Calculated properties

According to DFT (PBEsol), Bi substituting for Sn in SnGeSi2O8 (Pm) (1 in 4) has a substitutional energy of 3.9 eV.
According to PBE+D3, Sb(Si) (site 2 of 2) in α-trisilicon tetranitride (1 in every 12 substituted) (remark: doubtful: it includes the strain energy of another functional's geometry) has a substitutional energy of 7.2 eV.
According to AM05, Mg(In) in CuPt-type In0.5Al0.5P (1 in every 7 substituted) (remark: doubtful: it includes the strain energy of another functional's geometry) has a substitutional energy of 0.3 eV.
At the DFT (PBEsol) level, Bi(Ge) (next to 3 Ge and 1 Sn) in trigonal SnGeSi (P3m1, no. 156) (1 in every 8 substituted) shows a substitutional energy of 0.7 eV.
At the PW91 level, Bi(Ni) in rhombohedral nickel monosulfide (R-3m, no. 166) (1 in every 14 substituted) (remark: doubtful: it includes the strain energy of another functional's geometry) shows a substitutional energy of 0.9 eV.
At the DFT (PBEsol) level, Ni(Pt) in L12 YPt3 (Pm-3m, no. 221) (1 in every 24 substituted) shows a substitutional energy of 0.9 eV.
At the DFT (PBEsol) level, Ta substituting for W in Nb3W (Fm-3m) (1 in 8) (remark: doubtful: it includes the strain energy of another functional's geometry) shows a substitutional energy of 0.2 eV.
At the DFT (PBEsol) level, Zn(Ga) in monoclinic InGa2Al3P6 (indium gallium aluminum phosphide) (Cm, no. 8) (1 in every 6 substituted) shows a substitutional energy of 1.1 eV.